Computed values

| Formula | Space group | Theory | Result |
|---|---|---|---|
| La$_2$Au$_9$Zn$_3$ | C222 | r2SCAN meta-GGA | mean Bader charge (La) 1.71 e; mean Bader charge (Au) -0.56 e; mean Bader charge (Zn) 0.54 e |
| Sr$_2$ZnGa$_4$Al$_3$ | P$\bar{4}$m2 | r2SCAN meta-GGA | mean interband ε2 from 800 to 2500 nm 22 |
| Y$_{10}$C$_3$Bi$_4$ | I4/mmm | r²SCAN+rVV10 | elastic constant (C11) 157 GPa; elastic constant (C12) 33.5 GPa; elastic constant (C13) 35.4 GPa; elastic constant (C33) 152 GPa; elastic constant (C44) 28.0 GPa; elastic constant (C66) 47.1 GPa |
| CuZn(OH)3Cl | P21/m | r²SCAN+U+rVV10 | volume 10.8 Å³/atom |
| C16H36Ag2N8O8 | P-1 | r²SCAN+rVV10 | electrons per atom (filled shells, Ag 4d) 9.9; band centre from the valence band top (filled shells, Ag 4d) -1.84 eV; electrons per atom (filled shells, C 2p) 2.5; band centre from the valence band top (filled shells, C 2p) -5.87 eV; electrons per atom (filled shells, O 2p) 4.9; band centre from the valence band top (filled shells, O 2p) -4.05 eV |
| TlSc(CO$_3$)$_2$ | C2/c | r²SCAN shifted to the HSE06 gap | refractive index at long wavelengths 1.82; electronic permittivity 3.32; refractive index at 589 nm 1.85; birefringence at long wavelengths 0.148; birefringence at 589 nm 0.156; Abbe number 36 |
| Ca$_6$Bi$_3$P | P2$_1$/c | r²SCAN+rVV10 | electrons per atom (filled shells, Bi 6s) 1.8; band centre from the valence band top (filled shells, Bi 6s) -9.82 eV; electrons per atom (filled shells, Bi 6p) 4.9; band centre from the valence band top (filled shells, Bi 6p) -1.20 eV; electrons per atom (filled shells, P 3p) 5.0; band centre from the valence band top (filled shells, P 3p) -1.84 eV |
| Ba$_4$Re$_6$O$_{19}$ | I23 | r2SCAN meta-GGA | electrons per atom (filled shells, Ba 5p) 5.9; band centre from the Fermi level (filled shells, Ba 5p) -12.03 eV; electrons per atom (filled shells, Re 5d) 4.4; band centre from the Fermi level (filled shells, Re 5d) -5.19 eV; electrons per atom (filled shells, O 2p) 4.9; band centre from the Fermi level (filled shells, O 2p) -4.89 eV |
| IrCuZn | P3m1 | r2SCAN meta-GGA | nearest neighbours (Cu–Zn) 2.54 Å; nearest neighbours (Ir–Zn) 2.63 Å |
| Sc$_4$Nb$_2$Ge$_3$C$_3$ | C2/c | r2SCAN meta-GGA | calculated band gap 0.00 eV |
| KF·4H$_2$O | P2$_1$/c | r²SCAN+rVV10 | electron mass (along b) 0.57 m_e; electron mass (across that direction) 0.58 m_e |
| Sr₂RhHfO₆ | Fm-3m | r2SCAN meta-GGA | interband ε2 (3 eV) 0.80; interband ε2 (5 eV) 4.0 |
| TlAgNpS$_3$ | Cmcm | r2SCAN meta-GGA | net magnetic moment 0.00 μB/atom |
| Sr$_2$GeP$_2$ | P2$_1$/c | r²SCAN+rVV10 | volume 25.7 Å³/atom |
| CeAcSbO2 | I4mm | r2SCAN meta-GGA | shear modulus 29.9 GPa; Young's modulus 76.4 GPa; Poisson ratio 0.28; density 7.58 g/cm³; hydrostatic bulk modulus 55.2 GPa; universal anisotropy index 0.57 |
| Hg$_2$SiTe$_4$ | I$\bar{4}$2m | r²SCAN+rVV10 | formation energy -0.13 eV/atom |